{"formula": "intermetallic Ba2SnBi", "sg": "#123", "xc": "r²SCAN", "theoretical band-gap energy [eV]": 0.00}
{"formula": "B3 beryllium monosulfide", "case": "(110) plane strained biaxially by +1%", "xc": "sX-LDA", "theoretical band-gap energy [eV]": 3.51, "experiment": "unstrained BeS (F-43m): band gap = 5.5 eV"}
{"formula": "lanthanum hafnium zirconium oxide La2HfZrO7", "sg": "#8", "case": "at p = 5 GPa", "xc": "HSE06", "theoretical band-gap energy [eV]": 4.45}
{"formula": "zinc gallium selenide Zn3Ga2Se6", "sg": "#146", "case": "ε_[0001] = +2%, uniaxial", "xc": "HSE06", "theoretical band-gap energy [eV]": 2.24}
{"formula": "cadmium zinc telluride CdZn2Te3", "sg": "#36", "xc": "revM11", "theoretical band-gap energy [eV]": 6.24}
{"formula": "hexagonal La2O3", "sg": "P-3m1", "xc": "LDA", "theoretical band-gap energy [eV]": 3.74, "experiment": "band gap = 6.0 eV"}
{"formula": "niobium nickel arsenide NbNiAs", "sg": "#189", "xc": "HSE06", "theoretical band-gap energy [eV]": 0.00}
{"formula": "tantalum aluminum boride TaAlB4", "sg": "#191", "xc": "HSE12s", "theoretical band-gap energy [eV]": 0.00}
{"formula": "intermetallic CaAuGa6", "sg": "#123", "xc": "PBEsol+SOC", "theoretical band-gap energy [eV]": 0.00}
{"formula": "BaSiSe3", "sg": "#12", "xc": "HSEsol", "theoretical band-gap energy [eV]": 2.97}
{"formula": "intermetallic HfTa", "sg": "#227", "xc": "HSE06", "theoretical band-gap energy [eV]": 0.00}
{"formula": "SbTe", "sg": "#139", "xc": "HSEsol", "theoretical band-gap energy [eV]": 0.00}